Simulation summary

According to r2SCAN meta-GGA, Bi2Mg2RbCs [#99] has a calculated E_gap of 0.86 eV.

At the HSEsol level, V4C2PS [#187] shows a calculated E_gap of 0.00 eV.

According to BEEF-vdW, AuSrSb [#187] (+1.6% [11-20] uniaxial strain) has a calculated E_gap of 0.00 eV.

At the MS-PBEl level, InGa4As2Sb3 [R3m] (-0.75% uniaxial strain along [0001]) shows a calculated E_gap of 0.00 eV.

According to GW (G0W0 from r²SCAN), HfSSe [P3m1] (at 4 GPa) has a calculated E_gap of 0.95 eV.

According to DFT-LDA, SnHfSe4 [#10] has a calculated E_gap of 0.00 eV.

At the DFT-LDA level, W2SrBaO8 [#82] shows a calculated E_gap of 4.51 eV.

According to PBE0, Zn2Pb2S3Te [#156] has a calculated E_gap of 1.70 eV.

Experiment gives unstrained SiO2 (amorphous) a band gap of 8.9 eV (approximate). At the DD-r²SCANH level, β-cristobalite SiO2 [#122] (+1.5% shear deformation between [110] and [001]) shows a calculated E_gap of 10.55 eV.

At the DFT (PBEsol) level, Ba2GeO4 [Fddd] shows a calculated E_gap of 3.62 eV.

At the WC level, RuP [Pnma] shows a calculated E_gap of 0.00 eV.

At the HSE06 hybrid DFT level, Cu3Sb [#139] shows a calculated E_gap of 0.00 eV.

According to CAM-B3LYP, GaNaTe2 [#140] has a calculated E_gap of 3.46 eV.

According to GW (G0W0 from r²SCAN), CaSrCl4 [#123] has a calculated E_gap of 7.77 eV.

At the M06-SX level, Zr3SnSTe7 [#156] (biaxially strained by -1.2% in the (0001) plane) shows a calculated E_gap of 0.00 eV.

According to SG4, Ga3AlSc4 [#8] (pressurized to 20 GPa) has a calculated E_gap of 0.00 eV.

At the DFT-LDA level, W2Se3Te [P-6m2] shows a calculated E_gap of 0.75 eV.

According to HSE06+D3(BJ), VZrPtS6 [P3m1] (on the lattice of HfZrPtS6) has a calculated E_gap of 0.00 eV.

At the DFT (PBEsol) level, ZnMg4O5 [#139] (pressurized to 3 GPa) shows a calculated E_gap of 2.77 eV.

According to HSE12s, Ti2ZrSe6 [#164] (-1.2% [1-100] uniaxial strain) (remark: doubtful) has a calculated E_gap of 0.22 eV.

At the r²SCAN+D3(BJ)-ATM level, MoZr5 [#12] (biaxially strained by -1.2% in the (001) plane) shows a calculated E_gap of 0.00 eV.

At the HLE16 level, PbBeN2 [#122] (cell parameters taken from BeGeN2) shows a calculated E_gap of 0.99 eV.

At the Hartree-Fock level, Ge5Si3 [#6] (biaxially strained by +3.6% in the (001) plane) (remark: doubtful) shows a calculated E_gap of 5.45 eV.

According to PBEsol+D3(BJ), anti-Ruddlesden–Popper Ca4As2O [I4/mmm] (on the lattice of Ca4P2O) has a calculated E_gap of 1.01 eV.

At the r2SCAN meta-GGA level, Mg2NF [#166] shows a calculated E_gap of 1.28 eV.

According to PBEsol+D3, Ca2InCuP2 [P-6m2] has a calculated E_gap of 0.00 eV.

According to r²SCAN+D3(BJ), Hf3Ca2O8 [#12] has a calculated E_gap of 4.73 eV.

According to HSE06 hybrid DFT, HgCu2GeTe2SSe [#8] (+1.2% [001] uniaxial strain) (remark: doubtful) has a calculated E_gap of 0.51 eV.

According to DFT (PBEsol), NaGeP [#160] has a calculated E_gap of 0.59 eV.

At the B3LYP level, ZnAg2GeSe2S2 [#5] shows a calculated E_gap of 1.55 eV.

According to DD-r²SCANH, Ga2AlAg3O6 [#12] (+2% [001] uniaxial strain) has a calculated E_gap of 2.75 eV.

At the HISS level, Ga4AgCuAs2Te4 [#21] shows a calculated E_gap of 1.14 eV.